When RuO4 adsorbed on a full inhibitor layer of HCOOH (bound by HCOOH + OH* → CHO2* + H2O; 1.4 per nm²), less one molecule per cell, on SiOCH, modeled as methylated amorphous SiO2 with 2.8 Si-CH3 and 1.4 OH per nm² (1.45 nm² cell, gas at 10 Pa) is calculated with transition-state theory on ωB97M-V//r²SCAN+rVV10 (remark: not checked against measurements; one patch of a glass that a learned potential made; the slab may have a lower form; with estimated vibrations), the lg θeq for molecular adsorption at 250 °C, with no reactions considered is -6.8.

We ran transition-state theory on HSE06-D3(BJ)//r²SCAN+rVV10 on GeH4 adsorbed on dimerized (100) face of Si0.5Ge0.5 (2×1 reconstruction, every dimer atom singly Cl-terminated) (1.22 nm² cell, gas at 10 Pa) (remark: not checked against measurements; one random arrangement of the alloy) and found that its lg θeq for molecular adsorption at 250 °C, with no reactions considered is -8.1.

We ran transition-state theory on r²SCAN+rVV10 on tetrakis(dimethylamido)hafnium adsorbed on a full inhibitor layer of acetylacetone (enol) (bound by Hacac → C5H7O2* + ½ H2; 2.7 per nm²), less one molecule per cell, on bare Co(0001) surface (1.47 nm² cell, gas at 10 Pa) (remark: not checked against measurements; with estimated vibrations) and found that its lg θeq for molecular adsorption at 250 °C, with no reactions considered is -12.2.

We ran transition-state theory on r²SCAN+rVV10 on MoCl5 adsorbed on NH-functionalized TiN(111) with all sites of the next N plane taken by NH (0.93 nm² cell, gas at 10 Pa) (remark: not checked against measurements; crowded by its periodic images; the adsorbed molecule is an ion) and found that its lg θeq for molecular adsorption at 250 °C, with no reactions considered is 0.0.